{"formula": "Ga4B4P5TeSb2", "sg": "P1", "case": "close dopant pair", "xc": "SevenNet-l3i5 (machine-learned potential)", "remark": "doubtful: it relaxed to a cell whose proportions differ from the given one's by over 8%", "defect pairing energy (negative when pairing is favourable) [eV]": 0.075}
{"formula": "In3P2As", "sg": "C2", "case": "(100) face, 18.9 Å slab", "xc": "PBEsol", "surface energy σ [J/m²]": 0.67}
{"formula": "In2GaAl3N6", "sg": "R3", "case": "neutral vacant N site (VN) (site 1 of 4), vs. pure elements, 48 atoms/cell", "xc": "PBEsol", "energy of formation [eV]": 4.03}
{"formula": "Ta5Rh4Pt", "sg": "P4/mmm", "xc": "MACE-MPA-0 (machine-learned potential)", "volume [Å³ per atom]": 16.1}
{"formula": "cubic CsVF3", "case": "neutral vacant F site (Va_F), simulation box of 40 atoms", "xc": "HSE06", "calculated widest band gap in the vicinity of the Fermi level [eV]": 1.750, "calculated energy gap between occupied and unoccupied states [eV]": 1.750, "total spin moment per cell [Bohr magnetons]": 1, "maximum spin magnetic moment on a single atom [Bohr magnetons]": 2.610}
{"formula": "MgCd3Se3Te", "sg": "P3m1", "xc": "HSE06", "conduction-band effective mass [m_e]": 0.14}
{"formula": "Mg2Si (magnesium silicide)", "sg": "Fm-3m", "case": "(311) face, 5.7 Å slab", "xc": "N12", "surface energy σ [J/m²]": 1.28}
{"formula": "Cr2TaNbC4", "sg": "R-3m", "xc": "PBEsol", "lowest zone-center optical phonon frequency (negative if imaginary) [1/cm]": 104.5}
{"formula": "MgY4Zn2Al", "sg": "R-3m", "xc": "r2SCAN", "length of lattice vector a [Å]": 5.142, "c lattice constant [Å]": 25.29, "density ρ [g/cm3]": 4.626, "average nearest-neighbor distance [Å]": 3.094, "shortest interatomic distance [Å]": 3.062}
{"formula": "kesterite Cu2ZnGeTe4", "case": "Ca at the Zn position (CaZn), 1 in every 4 substituted", "xc": "HSE06", "ΔE_sub [eV]": -1.13}
{"formula": "Ga6AlP3As4", "sg": "Imm2", "case": "neutral Al antisite on the P site (AlP) (site 3 of 3), simulation box of 28 atoms", "xc": "HSE06", "remark": "doubtful: the moment doesn't fit the electron count, so bands are partly filled on this k-mesh", "calculated widest band gap in the vicinity of the Fermi level [eV]": 0.895, "calculated energy gap between occupied and unoccupied states [eV]": 0.000, "total spin moment per cell [Bohr magnetons]": 1, "maximum spin magnetic moment on a single atom [Bohr magnetons]": 0.200}
{"formula": "Sc5Cu2", "sg": "C2/c", "case": "neutral Cu vacancy, 28-atom cell", "xc": "HISS", "electronic density of states near the Fermi level (within about 0.4 eV) [states/eV per atom]": 0.601}
{"formula": "Mg3CdZn2S6", "sg": "R3m", "case": "neutral vacant Mg site (VMg) (site 2 of 3), vs. pure elements, 48 atoms/cell", "xc": "PBEsol", "energy of formation [eV]": 5.80}
{"formula": "Hf4C2AsTe", "sg": "P-6m2", "case": "(11-20) surface, 6.9 Å film", "xc": "HSE12s", "electron work function [eV]": 3.96}
{"formula": "Ag2HgGeS3Te", "sg": "Cm", "case": "Bi at the Te position (BiTe), 1 in every 4 substituted", "xc": "r2SCAN", "ΔE_sub [eV]": 0.93}
{"formula": "K2BaTa3O9", "sg": "P-3m1", "case": "Nb at the Ta position (NbTa) (site 2 of 2), 1 in every 6 substituted", "xc": "PBEsol", "electronic density of states near the Fermi level (within about 0.4 eV) [states/eV per atom]": 0.141}